Calculated properties

| crystal | space group | theory | result |
|---|---|---|---|
| AlGaCu2Ca | Imm2 | r²SCAN | electrons per atom (filled shells, Al 3p) 2.5; band centre from the Fermi level (filled shells, Al 3p) -3.12 eV |
| CuSc4C2S | P-6m2 | r²SCAN | electrons per atom (filled shells, S 3p) 4.8; band centre from the Fermi level (filled shells, S 3p) -4.23 eV |
| La2CrIr3As4 | P-4m2 | r²SCAN | electrons per atom (filled shells, La 5d) 2.2; band centre from the Fermi level (filled shells, La 5d) -2.92 eV; electrons per atom (filled shells, La 4f) 0.2; band centre from the Fermi level (filled shells, La 4f) -1.84 eV; electrons per atom (filled shells, Cr 3d) 5.0; band centre from the Fermi level (filled shells, Cr 3d) -2.28 eV |
| BaSrCaWO6 | P-1 | r²SCAN | electrons per atom (filled shells, Ba 5p) 5.9; band centre from the valence band top (filled shells, Ba 5p) -10.26 eV; electrons per atom (filled shells, W 5d) 3.0; band centre from the valence band top (filled shells, W 5d) -3.74 eV; electrons per atom (filled shells, O 2p) 5.1; band centre from the valence band top (filled shells, O 2p) -1.69 eV |
| Ba3Rh2Ga9 | Immm | r²SCAN | electrons per atom (filled shells, Ga 4p) 2.3; band centre from the Fermi level (filled shells, Ga 4p) -2.99 eV |
| AgLa2Si2 | P4/mbm | r²SCAN | electrons per atom (filled shells, La 5d) 2.2; band centre from the Fermi level (filled shells, La 5d) -2.04 eV; electrons per atom (filled shells, La 4f) 0.2; band centre from the Fermi level (filled shells, La 4f) -1.50 eV; electrons per atom (filled shells, Ag 4d) 9.8; band centre from the Fermi level (filled shells, Ag 4d) -4.63 eV |
| Co3Pt | C2/m | r²SCAN | electrons per atom (filled shells, Co 3d) 7.7; band centre from the Fermi level (filled shells, Co 3d) -2.84 eV; electrons per atom (filled shells, Pt 5d) 9.0; band centre from the Fermi level (filled shells, Pt 5d) -4.18 eV |
| PtLaSr2Ba | P4/mmm | r²SCAN | electrons per atom (filled shells, Ba 5p) 6.0; band centre from the Fermi level (filled shells, Ba 5p) -14.71 eV; electrons per atom (filled shells, La 5d) 2.4; band centre from the Fermi level (filled shells, La 5d) -1.50 eV; electrons per atom (filled shells, La 4f) 0.1; band centre from the Fermi level (filled shells, La 4f) -2.47 eV |
| GaBiSr2O5 | Cmc2_1 | r²SCAN | electrons per atom (filled shells, Ga 4p) 0.8; band centre from the valence band top (filled shells, Ga 4p) -3.74 eV; electrons per atom (filled shells, O 2p) 5.1; band centre from the valence band top (filled shells, O 2p) -2.37 eV |
| Ba2Cu(AsO4)2 | P-1 | r²SCAN+U | electrons per atom (filled shells, Ba 5p) 5.9; band centre from the valence band top (filled shells, Ba 5p) -10.53 eV; electrons per atom (filled shells, Cu 3d) 9.2; band centre from the valence band top (filled shells, Cu 3d) -3.39 eV; electrons per atom (filled shells, As 4s) 0.5; band centre from the valence band top (filled shells, As 4s) -8.14 eV |
| Ca2P2Se6 | P2_1/c | r²SCAN | electrons per atom (filled shells, P 3p) 3.0; electrons per atom (filled shells, Se 4p) 4.7; band centre from the valence band top (filled shells, Se 4p) -1.89 eV |
| Li5VP2O8F2 | P2_1/c | r²SCAN+U | electrons per atom (filled shells, V 3d) 3.1; band centre from the valence band top (filled shells, V 3d) -2.05 eV; electrons per atom (filled shells, P 3p) 1.1; band centre from the valence band top (filled shells, P 3p) -6.34 eV; electrons per atom (filled shells, O 2p) 5.1; band centre from the valence band top (filled shells, O 2p) -4.07 eV |
| RbAg3HfSe4 | P-43m | r²SCAN+rVV10 | electrons per atom (filled shells, Rb 4p) 6.0; band centre from the valence band top (filled shells, Rb 4p) -10.60 eV; electrons per atom (filled shells, Ag 4d) 9.8; band centre from the valence band top (filled shells, Ag 4d) -3.31 eV; electrons per atom (filled shells, Hf 5d) 2.9; electrons per atom (filled shells, Se 4p) 4.8 |
| AuCa2Na3O6 | C2/m | r²SCAN | electrons per atom (filled shells, Au 5d) 8.3; band centre from the valence band top (filled shells, Au 5d) -5.03 eV; electrons per atom (filled shells, O 2p) 5.2; band centre from the valence band top (filled shells, O 2p) -1.46 eV |
| AlTi3S6 | P-1 | r²SCAN | electrons per atom (filled shells, Al 3p) 1.7; electrons per atom (filled shells, Ti 3d) 2.7; band centre from the valence band top (filled shells, Ti 3d) -3.11 eV; electrons per atom (filled shells, S 3p) 4.7; band centre from the valence band top (filled shells, S 3p) -4.12 eV |
| Mo6NiTe8 | P1 | r²SCAN | electrons per atom (filled shells, Ni 3d) 8.9; band centre from the Fermi level (filled shells, Ni 3d) -1.71 eV; electrons per atom (filled shells, Mo 4d) 5.3; band centre from the Fermi level (filled shells, Mo 4d) -2.36 eV; electrons per atom (filled shells, Te 5s) 1.8; band centre from the Fermi level (filled shells, Te 5s) -11.48 eV |